Calculated properties

We ran GFN1-xTB (tight binding) on Si6Ge5C (Cm) ([001]–[010] shear strain: +3.6%) and found that its E(ε) − E(0) is 4.133 meV atom⁻¹ and its shearing stress is 1.791 GPa. We ran PET-OMAD-S (machine-learned potential) on TaVN2 (P-6m2) (-2% biaxial strain in the (0001) plane) and found that its E(ε) − E(0) is 17.00 meV atom⁻¹ and its direction-averaged in-plane stress σip (positive for tension) is -14.67 GPa. We ran PET-MAD-S 1.6 (machine-learned potential) on cubic perovskite SrNbO3 (Pm-3m) (+0.5% biaxial strain in the (001) plane) and found that its E(ε) − E(0) is 0.815 meV atom⁻¹ and its direction-averaged in-plane stress σip (positive for tension) is 1.962 GPa. We ran PET-OMat-S (machine-learned potential) on AgCrSe2 (R3m) (+3% biaxial strain in (11-20), no Poisson relaxation) and found that its E(ε) − E(0) is 16.78 meV atom⁻¹ and its direction-averaged in-plane stress σip (positive for tension) is 3.829 GPa. We ran PBE+D3(BJ) on In3GaSe2S2 (P3m1) (+3% biaxial strain parallel to (0001)) and found that its E(ε) − E(0) is 12.12 meV atom⁻¹ and its direction-averaged in-plane stress σip (positive for tension) is 2.337 GPa. We ran MACE-MPA-0 (machine-learned potential) on TiNbVN3 (Imm2) (+1.5% biaxial strain in the (100) plane) and found that its E(ε) − E(0) is 5.402 meV atom⁻¹ and its direction-averaged in-plane stress σip (positive for tension) is 5.852 GPa. When CaGa2As2 (R-3m) (uniaxial strain ∥ [11-20]: +2%) is calculated with PET-OMAD-S (machine-learned potential), the E(ε) − E(0) is 2.551 meV atom⁻¹ and the uniaxial normal stress (compression negative) is 1.778 GPa. When La2Y2Lu2O9 (P3m1) (uniaxial strain ∥ [0001]: +2.4%) is calculated with r2SCAN meta-GGA, the E(ε) − E(0) is 3.038 meV atom⁻¹ and the uniaxial normal stress (compression negative) is 2.863 GPa. When ZrTi2N3 (C2/m) (+2.4% biaxial strain in the (010) plane, other dimensions held) is calculated with CHGNet 0.3.0 (machine-learned potential), the E(ε) − E(0) is 17.87 meV atom⁻¹ and the direction-averaged in-plane stress σip (positive for tension) is 10.76 GPa. We ran GGA-PBEsol on rock-salt LiCl (Fm-3m) (+2% biaxial strain in the (110) plane, other dimensions held) and found that its E(ε) − E(0) is 2.877 meV atom⁻¹ and its direction-averaged in-plane stress σip (positive for tension) is 1.575 GPa. We ran PW91 on ZnSiO3 (C2/m) (under uniaxial strain of -2.25% in the [010] direction, other dimensions fixed) and found that its E(ε) − E(0) is 5.644 meV atom⁻¹ and its uniaxial normal stress (compression negative) is -8.194 GPa. When hexagonal BN (-3% biaxial strain parallel to (0001)) is calculated with DFT-LDA, the E(ε) − E(0) is 60.73 meV atom⁻¹ and the direction-averaged in-plane stress σip (positive for tension) is -39.59 GPa.